First-principles data

compound  symmetry  method  remark  energy relative to the bcc structure [meV/atom]
hexagonal close-packed zirconium  -  SCAN  doubtful: it includes the strain energy of another functional's geometry  -94.76
cubic In (indium)  Fm-3m  PET-MAD-S 1.6 (machine-learned potential)  -  -23.96
hexagonal Mo (molybdenum)  P6_3/mmc  PET-OMat-S (machine-learned potential)  -  443.6
fcc chromium  -  CHGNet 0.3.0 (machine-learned potential)  -  124.5
Ti  Fm-3m  DFT (PBE)  doubtful: it includes the strain energy of another functional's geometry  -53.33
cubic Fe (iron)  Fm-3m  DFT-LDA  doubtful  -94.80
Cu  I4/mmm  MACE-MPA-0 (machine-learned potential)  -  -0.75
Ag  R-3m  EAM (force field)  -  -36.59